Computed values

Task: estimate the PBE0 result for ordered Hf0.5Zr0.5O2 (P-4m2, No. 115).
Answer: calculated band gap Eg 6.7 eV

Task: estimate the HSE03 result for AsB3 (Cm, No. 8).
Answer: calculated band gap Eg 0.0 eV